Computed values

When a (0001) slab of Li12Ag6In (space group R-3, No. 148) is calculated with r2SCAN, the adsorption energy of whole H2O in r2SCAN is -0.82 eV. We ran r²SCAN+rVV10 on a (10-11) slab of BiInO2 (space group P63/mmc, No. 194) and found that its surface energy is 0.95 J/m².